Ga$_{3}$GeCN$_{3}$ (space group Pm), in the unit cell of Ga$_{3}$SiCN$_{3}$; r2SCAN meta-GGA; lowest optical phonon at the zone centre (negative if imaginary) 141.0 cm⁻¹; mean electronic relative permittivity 5.734; long-wavelength refractive index (mean over directions) 2.395
InAlSe$_{3}$ (space group C2/m), at p = 1.5 GPa; SevenNet-l3i5+D3(BJ) (machine-learned potential); lowest optical phonon at the zone centre (negative if imaginary) 32.46 cm⁻¹